crystal & system & method & remark & +2/0 trap level above the valence band edge of amorphous Al$_{2}$O$_{3}$ [eV] & energy from the +2/0 transition level up to the amorphous Al$_{2}$O$_{3}$ CBM [eV] \\
\hline
O vacancy near the amorphous Al$_{2}$O$_{3}$/amorphous In$_{3}$GaZn$_{2}$O$_{8}$ interface & site in the amorphous Al$_{2}$O$_{3}$ film, 3.2 Å off interface 1, CN = 3 (Al) & HSE06 hybrid DFT & one site in one model; one charge is only metastable; not converged with the cell's size; a lower structure may be missing; this method missed its lab check & 3.54 & 1.89 \\